Within r2SCAN+SOC, tetragonal V3Mn2Rh (space group P4/mmm) is found to have an orbital magnetic moment of manganese with spins along c of 0.010 μ_B, an orbital magnetic moment of rhodium with spins along c of 0.029 μ_B and an orbital moment of Mn for a-axis magnetisation of 0.010 μ_B.
Within r²SCAN, monoclinic BiAl(BO3)2 (space group C2) (at T = 300 K) is found to have a median group velocity of heat-carrying phonons along the direction of highest thermal conductivity of 2.5 km s⁻¹.
Within r2SCAN+rVV10, orthorhombic La5Si2P2 (space group Cmce) is found to have a universal anisotropy of 0.74.
The 197Au Mössbauer spectrum of Sc2AgAu (space group P4/mmm) was studied in r²SCAN, where its quadrupole splitting ΔEQ of Au equals 0.70 mm/s, its principal EFG component Vzz at the Au site equals 6.56 ×10²¹ V/m² and its Au-site field-gradient asymmetry parameter equals 0.00.
Within r²SCAN, Cu2HgO4 (space group I41/amd) is found to have a principal EFG component Vzz at the Hg site of -20.4 ×10²¹ V/m² and a Hg-site field-gradient asymmetry parameter of 0.00.
Within r²SCAN, tetragonal Pd4Pt4Ag (space group I4/mmm) is found to have a principal EFG component Vzz at the Pt site of -3.94 ×10²¹ V/m² and a Pt-site field-gradient asymmetry parameter of 0.22.
Within HSE, an O monovacancy adjacent to an O monovacancy (V_O–V_O) in β-Ga2O3 (remark: v_O–v_O(+4) is lower with its parts further apart) is found to have a binding energy Eb ((V_O–V_O)^4+ formed from V_O^2+ + V_O^2+, positive = bound) of -1.08 eV.
Hf3Zr3MnTe2 (space group P-62m) was studied in r2SCAN+SOC, where its magnetocrystalline anisotropy coefficient equals -1.91 MJ/m³ and its E_MAE equals -2.3 meV per magnetic atom.